We ran DFT-PBE on the (010) surface plane of TiGeSi (space group Fdd2) (4.3 Å thick layer) (remark: doubtful: it includes the strain energy of another functional's geometry) and found that its specific surface energy is 1.5 J m⁻². When RuNiSi2 (space group Pmn21) is calculated with r2SCAN+rVV10 (remark: doubtful: the gap is so narrow that the bands may be crossed or inverted), the theoretical electronic band gap is 0.1 eV. When the (11-20) surface plane of NaAuSe (space group P63/mmc) (4.4 Å thick layer) is calculated with PET-OMAD-S (machine-learned potential), the specific surface energy is 0.3 J m⁻². We ran PET-OMAD-S (machine-learned potential) on AlVRe2 (space group F-43m) and found that its transverse elastic wave velocity in the polycrystal is 2.261 km/s and its Debye temperature derived from elastic moduli is 315.6 K. We ran DFT-PBE on ordered Sn0.5Ge0.25Si0.25O2 (space group I-4) and found that its length of lattice vector a is 4.791 Å and its c-axis length is 10.95 Å. We ran PBE+D4 on the (11-20) surface of InAlCTe (space group R3m) (5.3 Å film) and found that its density of electronic states g(E) within roughly 0.2 eV on either side of the Fermi level is 0.604 states/eV per atom. We ran DFT-PBEsol on Mn incorporated on the Cu sublattice (Mn_Cu) in Cu2O (space group Pn-3m) (1 of 16 replaced) and found that its length of lattice vector a is 4.237 Å, its average of the 2 shortest interatomic distances from the doping site is 1.873 Å and its relative change in volume per atom is 0.863 %. We ran DFT-PBE on AlInPAs (space group Pm) and found that its avg. distance from In to its 4 NNs is 2.606 Å and its avg. distance from Al to its 4 NNs is 2.453 Å. When the (010) surface of W2MoGe3Si3 (space group Cm) (9.3 Å film) is calculated with rev-vdW-DF2, the density of electronic states g(E) within roughly 0.2 eV on either side of the Fermi level is 0.616 states/eV per atom. We ran SevenNet-0+D3(BJ) (machine-learned potential) on the (11-20) surface plane of ZnTlGaO4 (space group R3m) (5.1 Å thick layer) and found that its specific surface energy is 1.0 J m⁻². We ran DFT-r2SCAN on the (001) surface plane of BC8 Si (hydrogen-terminated film, 6.7 Å thick) and found that its E_vac − E_CBM is 3.5 eV. When the (11-20) surface plane of IrNi3 (space group R-3m) (6.5 Å thick layer) is calculated with r2SCAN+rVV10 (remark: doubtful), the work function Φ is 4.5 eV. We ran DFT-PBEsol on S incorporated on the Cl sublattice (S_Cl) in a sheet of YCl (12.5% S-doped) and found that its out-of-plane distance between the outermost atoms is 6.222 Å, its average of the 3 shortest interatomic distances from the doping site is 2.589 Å and its ΔA_atom/A_atom is 4.907 %. We ran DFT (LDA) on a neutral vacant N site (Vac_N) (next to 1 B) in AlBN2 (space group R3m) (vs. pure elements, 28 atoms/cell) (remark: doubtful: it includes the strain energy of another functional's geometry) and found that its ΔEf is 5.1 eV. When HfZrGe2O8 (space group P422) is calculated with PBEsol+U, the conduction-band effective mass is 1.07 mₑ. We ran DFT-PBE on the (001) surface plane of Hg2As3I (space group C2/c) (4.2 Å thick layer) and found that its ionization energy is 5.0 eV. We ran DFT-PBE on ordered Cs2Te2.5Se0.5 (space group Cm) and found that its conduction-band effective mass is 0.44 mₑ. When a neutral vacant Ge site (Vac_Ge) in PdNiGeSi (space group P21/m) (vs. pure elements, 32 atoms/cell) is calculated with DFT-PBE (remark: doubtful: it includes the strain energy of another functional's geometry), the ΔEf is 1.0 eV. When a nanosheet of TaWS2Te2 (space group Cm) (2 monolayers) is calculated with vdW-DF-cx (remark: doubtful), the work function Φ is 5.6 eV. We ran PBEsol0 on Y2Ni2SiTe (space group R3m) and found that its theoretical largest spacing between adjacent energy levels near the Fermi level is 1.260 eV and its theoretical energy gap between occupied and unoccupied states is 1.260 eV. When the (001) surface plane of MnP-type PtGe (12.2 Å thick layer) is calculated with PET-MAD-S 1.6 (machine-learned potential), the specific surface energy is 1.2 J m⁻². When AuAlC2N4 (space group C2/m) is calculated with DFT-PBE (remark: without LO-TO splitting), the top zone-centre optical mode is 2191 cm^-1. When CaBrCl (space group P2/m) is calculated with DFT-r2SCAN, the V/N is 31 Å³/atom. We ran DFT-HSE06 on the (110) surface plane of hafnon (HfSiO4) (9.3 Å thick layer) and found that its E_vac − E_CBM is 3.0 eV.